We ran PET-OMat-S (machine-learned potential) on MgMoRh2 (space group P4/mmm) and found that its enthalpy of formation is -0.33 eV/atom. We ran DFT (LDA) on ordered Mg₀.₅Cd₀.₂₅Zn₀.₂₅O (space group Amm2, no. 38) and found that its enthalpy of formation is -2.19 eV/atom. When RbKZnO₂ (space group I4mm, no. 107) is calculated with DFT-PBEsol, the enthalpy of formation is -1.32 eV/atom. When Na3AlGa2O6 (space group C2/m) is calculated with DFT (r2SCAN), the enthalpy of formation is -2.29 eV/atom. We ran r2SCAN+rVV10 on ordered Zr₁.₅Ti₀.₅PTe₂ (space group Pm, no. 6) (remark: doubtful: it includes the strain energy of another functional's geometry) and found that its enthalpy of formation is -1.21 eV/atom. When K₂GaF₅ (space group P4/mmm, no. 123) is calculated with DFT (LDA), the enthalpy of formation is -2.97 eV/atom. When PbCd₃Se₂S₂ (space group C2, no. 5) is calculated with DFT-PBEsol, the enthalpy of formation is -0.51 eV/atom. When InGa₃Al₂Sb₆ (space group C222, no. 21) is calculated with PET-OMAD-S+D3(BJ) (machine-learned potential), the enthalpy of formation is -0.04 eV/atom. We ran DFT-PBEsol on NaAgTe (space group Cmme, no. 67) and found that its enthalpy of formation is -0.38 eV/atom. When TaPd (space group P4/nmm) is calculated with MS-PBEl, the enthalpy of formation is -0.39 eV/atom. We ran r2SCAN+D3(BJ) on CsMgTlF₄ (space group I4mm, no. 107) and found that its enthalpy of formation is -3.07 eV/atom. When NaRa2O6I (space group Fm-3m) is calculated with DFT-PBEsol, the enthalpy of formation is -1.87 eV/atom.